Simulation summary

(110) face of germanium capped with hydrogen atoms, neutral Si atom on Ge's site, 1.36 nm² cell; RPBE//r²SCAN+rVV10 (remark: r2SCAN+rVV10 missed its lab check); segregation energy from the sixth atomic layer to the top atomic layer (negative if favourable) -0.15 eV; segregation energy from the sixth atomic layer to the second atomic layer (negative if favourable) -0.01 eV; segregation energy from the sixth atomic layer to the third atomic layer (negative if favourable) -0.01 eV; segregation energy from the sixth atomic layer to the fourth atomic layer (negative if favourable) 0.00 eV
Cu (space group Fm-3m, #225), brittle cleavage on a (111) plane containing an interstitial hydrogen layer, 18.09 H per nm² or 1 per primitive cell of the plane, neutral cell, cut between atomic planes 2.06 Å apart, with H on the relaxed surface after cleaving; DFT-r2SCAN; Bader charge of H -0.26 e; shortest H-Cu distance 1.684 Å; height of H above the outermost host atom 0.84 Å
an α-In2Se3-type monolayer of In2S3, at -4% biaxial strain, in a form with sixfold metals and the middle anion moved along a lattice vector, on the polar form's lattice; DFT (LDA) (remark: not checked against measurements); energy relative to the polar form -161.68 meV per 5-atom cell
hydroxylated α-cristobalite SiO2(101) (single silanols, 4.9 OH/nm²), N atom (in C4H11N2, which has no bond to the surface; bonded to H and 2 C; donating an H bond to O; N-C 1.32 to 1.45 Å) of reacted N,N'-dimethylacetamidine (turned into C4H11N2 (with H from the slab, with no bond to the surface)), coverage 0.61 per nm²; r²SCAN ΔSCF on r²SCAN+rVV10 geometries (remark: its lab check passed, but had no case like this; other products may be lower); core-level N 1s binding energy (from the vacuum level of the adsorbate-free surface, calibrated to one measured line) 406.34 eV
gas-phase DEA reaction AlH(SiH3) + e⁻ → Al(SiH3)⁻ + H; ωB97M-V//ωB97X-D3(BJ) (remark: not checked against measurements); thermochemical threshold energy at 0 K 1.47 eV
corundum (Al2O3), Be atom occupying an Al lattice site, in its lowest form at each charge; DFT-HSE06 (remark: the supercell may bias an open shell's anisotropy; not checked against measurements); change in formation energy at a hydrostatic volume change of -1.5% (charge +1, Fermi level at the valence band top) 36 meV; change in formation energy at a hydrostatic volume change of +1.5% (charge +1, Fermi level at the valence band top) -43 meV; change in formation energy at -2% biaxial strain in the (001) plane (charge +1, Fermi level at the valence band top) -44 meV; change in formation energy at +2% biaxial strain in the (001) plane (charge +1, Fermi level at the valence band top) 180 meV; change in formation energy at -1% strain under uniaxial stress along [100] in the most favourable orientation (charge +1, Fermi level at the valence band top) -8 meV; change in formation energy at +1% strain under uniaxial stress along [100] in the most favourable orientation (charge +1, Fermi level at the valence band top) 28 meV
gas-phase reaction Ga(GeH3)Cl2 → GaCl2 + GeH3; ωB97M-V//PBE0-D3(BJ) (remark: not checked against measurements); bond dissociation enthalpy at 298 K 270.1 kJ/mol; Gibbs energy of reaction at 298 K and 1 bar 226 kJ/mol; Gibbs energy of reaction at 500 K and 1 bar 194 kJ/mol; Gibbs energy of reaction at 700 K and 1 bar 163 kJ/mol
the reactant complex of the gas-phase insertion AlCl3 + SiF2 → Al(SiClF2)Cl2, singlet; ωB97X-D3(BJ); entropy at 298 K and 1 bar relative to the separated reactants -152.1 J/(mol K); Al-F distance (additional bond between the two reactants) 1.82 Å; Al-F Mayer bond order (additional bond between the two reactants) 0.60; total Hirshfeld charge on the first reactant's atoms -0.04 e
amorphous In-Ga-Zn oxide (In:Ga:Zn = 3:1:2), Zn atom (bonded to 5 O at 1.95 to 2.12 Å), defect-free, quenched sample 4; r²SCAN with semicore states (remark: such values missed their lab check; a learned potential made the glass); quadrupole coupling C_Q of ⁶⁷Zn -18.9 MHz
Ru(0001) (clean surface), HfCl4 adsorbed on a full inhibitor layer of butylamine (bound by BuNH2 → C4H10N* + ½ H2; 2.5 per nm²), 1.57 nm² cell; transition-state theory on rev-vdW-DF2//r²SCAN+rVV10 (remark: not checked against measurements; with estimated vibrations); Arrhenius activation energy of molecular desorption (250 °C) 0.75 eV; log10 of the rate constant of molecular desorption in s⁻¹ (150 °C) 8.6; log10 of the rate constant of molecular desorption in s⁻¹ (250 °C) 10.4; log10 of the rate constant of molecular desorption in s⁻¹ (350 °C) 11.5
the reaction AlHI* → AlI* + H* on Al/Ir-terminated IrAl(110); harmonic transition-state theory on rev-vdW-DF2 (remark: this method missed its lab check on barriers; a bond is so stretched that an adsorbate may be little more than its pieces); log10 of the forward rate constant in s⁻¹ (200 °C) 12.2; log10 of the forward rate constant in s⁻¹ (300 °C) 12.3; log10 of the forward rate constant in s⁻¹ (400 °C) 12.5
[Zr(O2)(OH)2(H2O)2](aq), roughly trigonal prismatic, singlet, ligand bound by 2 O; ligand, in any protonation state: peroxide; B3LYP-D4/C-PCM with no outer waters; O-H bond length of the most positive H 0.971 Å; zero-point energy 201.0 kJ/mol; coordination number of Zr 6
polar Pca2₁ HfO2 containing Yb on 6.25% of cation sites together with compensating O-site vacancies on 1.56% of O sites, stress-free, one quasi-random Hf30Yb2O63 cell; DFT-r2SCAN (remark: not checked against measurements); lattice constant a 5.256 Å; lattice constant b 5.042 Å; lattice constant c 5.084 Å
the gas-phase ion-pair formation e⁻ + guan → (CH3)2CHNCNCH(CH3)2⁺ + NMe2⁻ + e⁻, parent molecule: the neutral radical of the N,N'-diisopropyl-2-dimethylamidoguanidinato ligand; ωB97M-V//ωB97X-D3(BJ) (remark: not checked against measurements); thermochemical threshold energy at 0 K 8.63 eV
amorphous In-Ga-Zn oxide (In:Ga:Zn = 2:2:1), In atom (bonded to 5 O at 2.05 to 2.32 Å), defect-free, quenched sample 4; LAK on r²SCAN geometries (remark: such values missed their lab check, which had only other elements; a learned potential made the glass); quadrupole coupling C_Q of ¹¹⁵In -278 MHz
gas-phase reaction MoO3 → MoO2 + O; r²SCAN-D4//PBE0-D3(BJ) (remark: not checked against measurements); reaction enthalpy at 298 K 593.5 kJ/mol